ordered Sn$_{0.5}$Ge$_{0.5}$ (space group Pmna, no. 53), -0.5% biaxial strain in the (001) plane | r²SCAN | DOS near E$_F$ (about ±0.2 eV): 0.070 states/eV per atom | E(ε) − E(0): 0.524 meV per atom | average of the two in-plane principal stresses (tension taken as positive): -0.466 GPa
LaMg (space group Pm$\bar{3}$m, no. 221), on the lattice of LaZn | RPBE | DOS near E$_F$ (about ±0.2 eV): 0.897 states/eV per atom | average band velocity magnitude at E$_F$: 4.330 10⁵ m/s
VPtSe4 (space group P2/m) | vdW-DF-cx | DOS near E$_F$ (about ±0.2 eV): 0.531 states/eV per atom | spin polarisation near the Fermi level: 65.39 % | largest on-site spin moment: 1.379 Bohr magnetons
GeGa$_2$Te$_4$ (space group R$\bar{3}$m, no. 166), +0.8% biaxial strain in the (0001) plane | LDA | DOS near E$_F$ (about ±0.2 eV): 0.387 states/eV per atom | average of the two in-plane principal stresses (tension taken as positive): 0.679 GPa
Sr2HfTaO6 (space group P4/mmm) | r2SCAN+rVV10 | DOS near E$_F$ (about ±0.2 eV): 0.233 states/eV per atom
WNbAl6 (space group C2/m) | r²SCAN | DOS near E$_F$ (about ±0.2 eV): 0.386 states/eV per atom
ordered Si$_{0.5}$Ge$_{0.4}$Sn$_{0.1}$ (space group R3m, no. 160), at 2 GPa | LDA | DOS near E$_F$ (about ±0.2 eV): 0.093 states/eV per atom
CdAl$_2$SnO$_6$ (space group P$\bar{6}$m2, no. 187) | rev-vdW-DF2 | DOS near E$_F$ (about ±0.2 eV): 0.104 states/eV per atom
Re$_3$S$_4$Se$_2$, atomically thin sheet | PBEsol | DOS near E$_F$ (about ±0.2 eV): 0.424 states/eV per atom
MoReS2Se2 (space group P-6m2) | optB88-vdW | DOS near E$_F$ (about ±0.2 eV): 0.391 states/eV per atom
Cu3Al (space group Pmmn) | r²SCAN | DOS near E$_F$ (about ±0.2 eV): 0.300 states/eV per atom | total energy with respect to the Pmmm structure: -48.65 meV per atom
CuNiSn$_2$ (space group P$\bar{3}$m1, no. 164), on the lattice of AgNiSn2 | r2SCAN+rVV10 | DOS near E$_F$ (about ±0.2 eV): 0.416 states/eV per atom | average band velocity magnitude at E$_F$: 8.275 10⁵ m/s
In$_2$MnFeO$_6$ (space group P$\bar{6}$m2, no. 187), +2.25% shear strain between [0001] and [1-100] | LDA (remark: doubtful) | DOS near E$_F$ (about ±0.2 eV): 0.099 states/eV per atom | spin polarisation near the Fermi level: -38.04 %
NiWMo2 (space group Cmm2), +1.6% uniaxial strain along [100], other dimensions held | PBEsol | DOS near E$_F$ (about ±0.2 eV): 0.801 states/eV per atom | average band velocity magnitude at E$_F$: 4.536 10⁵ m/s | E(ε) − E(0): 3.956 meV per atom | applied uniaxial stress (σ > 0 for tension): 5.875 GPa
NbAlB4 (space group Pmmm), -1.2% biaxial strain in the (100) plane | r2SCAN+rVV10 | DOS near E$_F$ (about ±0.2 eV): 0.200 states/eV per atom
InBi (space group P4/nmm), -1.2% uniaxial strain along [001] | PBE (remark: doubtful) | DOS near E$_F$ (about ±0.2 eV): 0.305 states/eV per atom